Simulation summary

SrTi(AsO4)2 (P-3, no. 147) / r2SCAN shifted to the HSE06 gap / refractive index perpendicular to the c axis at 589 nm 1.91 / refractive index at 589 nm for light polarized along c 1.93
α-Bi5O7I / r2SCAN+rVV10 shifted to the HSE06 gap / refractive index along the a axis at 589 nm 2.45 / nb(589 nm) 2.47 / refractive index at 589 nm for light polarized along c 2.41
PrV2O6(IO3) (Pbcm, no. 57) / r2SCAN shifted to the HSE06 gap / refractive index along the a axis at 589 nm 2.15 / nb(589 nm) 2.18 / refractive index at 589 nm for light polarized along c 2.11
Na2Sc2TiS6 (C2/m) / r2SCAN shifted to the HSE06 gap / n(589 nm, E ⊥ ab) 2.53 / refractive index along the a axis at 589 nm 3.15 / nb(589 nm) 3.19
Tl2Ac2HfS6 (C2/m, no. 12) / r2SCAN+rVV10 shifted to the HSE06 gap / refractive index at 589 nm nearly parallel to a* 2.59 / nb(589 nm) 2.67 / refractive index at 589 nm at 6° to the c axis 2.70
GaSnO2Cl (P21/m, no. 11) / r2SCAN+rVV10 shifted to the HSE06 gap / refractive index (589 nm, nearly ⊥ ab plane) 1.95 / refractive index at 589 nm in a direction 3° from the a axis 1.96 / nb(589 nm) 1.97
Li2C5O5·2H2O (C2/c) / r2SCAN+rVV10 shifted to the HSE06 gap / refractive index at 589 nm at 5° to the c axis 1.60 / refractive index at 589 nm nearly parallel to a* 2.51 / nb(589 nm) 2.65
ordered Ba1.5Sr0.5GeO4 (P-3m1, no. 164) / r2SCAN shifted to the HSE06 gap / refractive index perpendicular to the c axis at 589 nm 1.81 / refractive index at 589 nm for light polarized along c 1.88
C12H16CaN12O16Rb2 (C2/m, no. 12) / r2SCAN+rVV10 shifted to the HSE06 gap / refractive index at 589 nm at 25° to the c axis 1.46 / nb(589 nm) 1.76 / refractive index at 589 nm in a direction 34° from the a axis 1.80
gamma-Zr(H2PO4)(PO4)·2H2O / r2SCAN+rVV10 shifted to the HSE06 gap / nb(589 nm) 1.58 / refractive index at 589 nm at 22° to the c axis 1.58 / refractive index at 589 nm in a direction 11° from the a axis 1.60
K3PuO4 (Cmmm) / r2SCAN shifted to the HSE06 gap / refractive index along the a axis at 589 nm 1.72 / nb(589 nm) 1.93 / refractive index at 589 nm for light polarized along c 1.84
Pm3TmS6 (R-3, no. 148) / r2SCAN+rVV10 shifted to the HSE06 gap / refractive index perpendicular to the c axis at 589 nm 2.48 / refractive index at 589 nm for light polarized along c 2.44
Sm6TcO12 (R-3, no. 148) / r2SCAN shifted to the HSE06 gap / refractive index perpendicular to the c axis at 589 nm 2.29 / refractive index at 589 nm for light polarized along c 2.24
Cs3BiPu2Te6 (C2/m) / r2SCAN+rVV10 shifted to the HSE06 gap / refractive index (589 nm, nearly ⊥ ab plane) 2.52 / refractive index at 589 nm nearly normal to the ac plane 2.78 / refractive index at 589 nm in a direction 6° from the a axis 2.80
TeSO4 (C2/c, no. 15) / r2SCAN+rVV10 shifted to the HSE06 gap / nb(589 nm) 1.67 / refractive index at 589 nm in a direction 15° from the a axis 1.85 / refractive index at 589 nm at 39° to the c axis 2.00
C13H18BrNO2 (P-1) / r2SCAN+rVV10 shifted to the HSE06 gap / principal refractive index at 589 nm (14° from b) 1.55 / refractive index at 589 nm in a direction 29° from the a axis 1.81 / refractive index at 589 nm at 20° to the c axis 2.03